DFT results

| Formula | Symmetry | System | Theory | Remark | Result |
|---|---|---|---|---|---|
| BiTeF | P63mc | +2% biaxial strain in the (0001) plane | AM05 | - | strain energy 4.899 meV/atom; average of the two in-plane principal stresses (tension taken as positive) 1.394 GPa |
| CaS3 | Aea2 | -2.25% biaxial strain in the (001) plane | DFT (LDA) | - | strain energy 6.005 meV/atom; average of the two in-plane principal stresses (tension taken as positive) -1.995 GPa |
| Al$_4$N$_3$P | Cm | +0.75% shear, axes [010] and [100] | DFT-PBEsol | - | strain energy 0.183 meV/atom; shear component of the stress tensor 0.620 GPa |
| Si7C | P-4m2 | -1.6% biaxial strain in the (110) plane | DFT-HSE06 | - | strain energy 6.275 meV/atom; average of the two in-plane principal stresses (tension taken as positive) -3.664 GPa |
| 4H-metallic silver | P6$_3$/mmc | (0001)-plane biaxial strain: +1% | DFT-PBEsol | doubtful | strain energy 1.931 meV/atom |
| CdHfO3 | R-3 | +2.4% biaxial strain in the (10-10) plane | vdW-DF3-opt1 | - | strain energy 8.742 meV/atom; average of the two in-plane principal stresses (tension taken as positive) 4.493 GPa |
| zinc blende mercury(II) telluride | - | (001)-plane biaxial strain: -2.4% | SOGGA | - | strain energy 4.897 meV/atom; average of the two in-plane principal stresses (tension taken as positive) -0.986 GPa |
| beta-gallium monoselenide | P6$_3$/mmc | +1.5% [1-100] uniaxial strain | PET-OMat-S+D3(BJ) (machine-learned potential) | - | strain energy 1.405 meV/atom; uniaxial tensile stress (negative in compression) 1.207 GPa |
| Ba2CaWO6 | C2/m | +1% uniaxial strain along [001] | DFT-r2SCAN | - | strain energy 0.761 meV/atom; uniaxial tensile stress (negative in compression) 1.634 GPa |
| TlCdRhCl$_6$ | P312 | +1% (10-10) biaxial strain, out-of-plane dimension fixed | DFT-r2SCAN | - | strain energy 0.814 meV/atom; average of the two in-plane principal stresses (tension taken as positive) 0.447 GPa |
| SrYScTe$_4$ | P2/m | (001)-plane biaxial strain: +2.4% | PET-OMAD-S (machine-learned potential) | - | strain energy 7.245 meV/atom; average of the two in-plane principal stresses (tension taken as positive) 1.360 GPa |
| palladium | - | +1.5% (111) biaxial strain, out-of-plane dimension fixed | MEAM (force field) | - | strain energy 8.438 meV/atom; average of the two in-plane principal stresses (tension taken as positive) 5.827 GPa |